First-principles data

crystal & case & functional & remark & net s spin on the atom (in its PAW sphere) [electrons] & net p spin on the atom (in its PAW sphere) [electrons] & net d spin on the atom (in its PAW sphere) [electrons] \\
\hline
low-density a-InGaZnO4 model with ρ = 5.53 g·cm⁻³ & In atom (neighbours O at 2.11, 2.14, 2.16, 2.26, 2.27 and 2.35 Å; nearest metal Zn at 3.00 Å; 5.82 Å from the defect) at an O vacancy holding one H (charge 0; as H on metal; the missing O was bonded to 1 Ga and 2 Zn; nearest metals Zn at 1.6 Å, Zn at 1.8 Å, Ga at 2.2 Å, Zn at 3.3 Å and Ga at 3.3 Å) & r2SCAN & a learned potential made the glass; this form is never the stable one in HSE06 & 0.002 & 0.001 & 0.001 \\